Computed values

We ran ωB97M-V//ωB97X-D3(BJ) on the gas-phase reaction Ni(allyl)Cp + BH₃ → NiHCp + BH₂CH₂CHCH₂ (remark: not checked against measurements) and found that its TS enthalpy at 298 K relative to separated reactants (singlet pathway, step 1 of 2) is 20.2 kJ mol⁻¹. We ran PW6B95-D3(BJ)//ωB97X-D3(BJ) on the gas-phase ligand exchange Ni(CH2CHCH2)Cp + Al(CH3)3 → Ni(CH2CHCH2)(CH3) + Al(CH3)2Cp (remark: not checked against measurements) and found that its TS enthalpy at 298 K relative to separated reactants (singlet pathway, step 1 of 2) is 32.4 kJ mol⁻¹.